We ran revPBE on platinum palladium nickel silicide (PtPd2NiSi4) (Pm, No. 6) and found that its mean density of states in a window of roughly ±0.2 eV centred on EF is 0.278 states/eV per atom.

We ran DFT-PBEsol on Nb3Ta2CN4 (Cm, No. 8) and found that its mean density of states in a window of roughly ±0.2 eV centred on EF is 0.321 states/eV per atom.